Calculated properties

- monoclinic Ga2O3, (Fe(Ga) + Zn(Ga)) complex, charge +2, spin 3, on the Ga site with 4 O at a mean 1.84 Å and the Ga site with 6 O at a mean 2.00 Å, about C1 symmetry, nucleus: O with 3 Ga at 1.86 to 2.02 Å, 6.53 Å from the atom with the most spin: PBEsol on HSE06 geometries (remark: the ground state is unsure; not a gapped ground state in this method) isotropic ¹⁷O hyperfine coupling a -5.67 MHz, axial ¹⁷O hyperfine coupling b (A∥ = a + 2b) -6.74 MHz, quadrupole coupling eQVzz/h of ¹⁷O 1.07 MHz, net spin on the atom (in its Voronoi cell) 0.254 electrons